First-principles data

[r2SCAN+rVV10] tBuOH adsorbed on α-cristobalite SiO2(101) with 2.4 OSiMe3 and 2.4 OH per nm², adsorbed as the whole molecule, 0.61 per square nanometre (remark: not checked against measurements; distant slab atoms move, so it may depend on the cell's size; one of several forms of this termination): adsorption energy, negative when adsorption is favourable = -0.68 eV